Crystal & Space group & System & Functional & Remark & Result \\
\hline
cubic Sc2O3 & Ia-3 & interstitial Ga, in the lowest form on its migration path & PBEsol & not checked against measurements & algebraically smallest eigenvalue of Pij, the elastic dipole tensor, in the +3 charge state with EF at the valence-band edge (positive if the crystal expands) 9.2 eV; intermediate principal value of the elastic dipole tensor (positive = expansive) for charge state +3, Fermi level at the VBM 9.2 eV; maximum eigenvalue of the elastic dipole tensor Pij for q = +3 and EF = E_VBM (positive = expansive) 11.9 eV \\
bixbyite In2O3 & Ia-3 & Sn on In's site next to a vacancy of In, in its lowest form at each charge & DD-r2SCAN & not checked against measurements & algebraically smallest eigenvalue of Pij, the elastic dipole tensor, in the -2 charge state with EF at the valence-band edge (positive if the crystal expands) 0.7 eV; intermediate principal value of the elastic dipole tensor (positive = expansive) for charge state -2, Fermi level at the VBM 2.9 eV; maximum eigenvalue of the elastic dipole tensor Pij for q = -2 and EF = E_VBM (positive = expansive) 8.8 eV \\